compound	functional	remark	result
TiN-gated GaN with a 10-monolayer nitride barrier (layer sequence 9×Al, 1×Ga) and In in channel monolayer 4 at strain ε = −2.2%	LDA	planes in order from the GaN	2DEG density 19.3 10¹²/cm²; minimum nitride-plane buckling 0.58 Å; depth of the 2DEG 7.77 Å; subband spacing 1.18 eV
−0.2%-strained heterostructure on GaN with the barrier sequence (AlN)_10(GaN)_1, a top contact of NbC and In incorporated in channel plane 4	PBEsol	planes in order from the GaN	2DEG density 16.8 10¹²/cm²; mean height of the potential barrier 2.09 eV; minimum nitride-plane buckling 0.57 Å; depth of the 2DEG 7.71 Å; subband spacing 1.01 eV